First-principles data

PBEsol run on Ca1 Mg2 Sb2 (space group P-3m1, no. 164), +3% biaxial (0001) strain at constant perpendicular cell length finished: average nearest-neighbor distance = 2.987 Å, minimum first-shell distance around Sb = 2.908 Å, largest Sb–ligand distance in the first coordination shell = 3.303 Å
r²SCAN run on As1 Au1 Sr1 (space group P-6m2, no. 187), cell parameters taken from SrAuP finished: average nearest-neighbor distance = 2.755 Å, mean distance d_avg of the 3 nearest atoms from the As site = 2.504 Å
r²SCAN run on Au1 Co2 Fe2 Ti1 (space group Imm2, no. 44), +2% biaxial (001) strain at constant perpendicular cell length (remark: doubtful) finished: average nearest-neighbor distance = 2.538 Å, minimum first-shell distance around Fe = 2.414 Å, largest Fe–ligand distance in the first coordination shell = 2.484 Å
HSE06 run on LiAuH2 (space group R-3m), -3% uniaxial strain along [11-20], other dimensions held finished: average nearest-neighbor distance = 1.729 Å, minimum first-shell distance around H = 1.646 Å, largest H–ligand distance in the first coordination shell = 1.646 Å
r²SCAN run on HfO2 (space group Pca21), -3% biaxial strain in the (001) plane, other dimensions held finished: average nearest-neighbor distance = 2.026 Å, minimum first-shell distance around Hf = 1.996 Å, largest Hf–ligand distance in the first coordination shell = 2.177 Å
r2SCAN+D3(BJ) run on Ga1 In3 Se4 (space group R3m, no. 160), under uniaxial strain of +1.6% in the [11-20] direction, other dimensions fixed finished: average nearest-neighbor distance = 2.602 Å, minimum first-shell distance around Ga = 2.522 Å, largest Ga–ligand distance in the first coordination shell = 2.619 Å
r²SCAN run on As1 In2 S3 Sc1 (space group Cm, no. 8) finished: average nearest-neighbor distance = 2.461 Å, b = 4.112 Å, lattice constant c = 7.044 Å, β (conventional cell) = 99.65 degrees, In–neighbour distance averaged over the 4 closest atoms = 2.542 Å
r²SCAN run on Co1 Si2 Zr2 (space group C2/m, no. 12), under uniaxial strain of +1.6% in the [010] direction, other dimensions fixed finished: average nearest-neighbor distance = 2.477 Å, minimum first-shell distance around Co = 2.274 Å, largest Co–ligand distance in the first coordination shell = 2.408 Å
r²SCAN run on Al4 Co1 (space group I4/mmm, no. 139), +3.38% [110]/[001] shear strain finished: average nearest-neighbor distance = 2.562 Å, minimum first-shell distance around Al = 2.434 Å, largest Al–ligand distance in the first coordination shell = 2.974 Å
r²SCAN run on Rh1 Sn1 Zn1 (space group F-43m, no. 216), cell parameters taken from AgZnSn finished: average nearest-neighbor distance = 2.747 Å, mean distance d_avg of the 8 nearest atoms from the Rh site = 2.747 Å
r²SCAN run on Co8N (space group Fm-3m), +1.5% shear strain between [001] and [110] finished: average nearest-neighbor distance = 2.021 Å, minimum first-shell distance around Co = 1.878 Å, largest Co–ligand distance in the first coordination shell = 2.555 Å
r2SCAN+rVV10 run on InPbTe (space group R-3m), on the lattice of InGeTe finished: average nearest-neighbor distance = 2.746 Å, mean distance d_avg of the 4 nearest atoms from the Pb site = 2.777 Å
r²SCAN run on As2 In5 P1 Sb2 (space group Imm2, no. 44), +2.4% [100]/[001] shear strain finished: average nearest-neighbor distance = 2.648 Å, minimum first-shell distance around In = 2.573 Å, largest In–ligand distance in the first coordination shell = 2.828 Å
r²SCAN run on D022 VNi3, +1.5% biaxial (001) strain at constant perpendicular cell length finished: average nearest-neighbor distance = 2.505 Å, minimum first-shell distance around Ni = 2.505 Å, largest Ni–ligand distance in the first coordination shell = 2.513 Å
r²SCAN run on Ge1 La1 Rh1 (space group P-6m2, no. 187), cell parameters taken from LaNiGe finished: average nearest-neighbor distance = 2.662 Å, mean distance d_avg of the 3 nearest atoms from the Rh site = 2.384 Å
r²SCAN run on Cu2 Pt1 Rh1 (space group Cmmm, no. 65), cell parameters taken from PtAgCu2 finished: average nearest-neighbor distance = 2.639 Å, mean distance d_avg of the 12 nearest atoms from the Rh site = 2.704 Å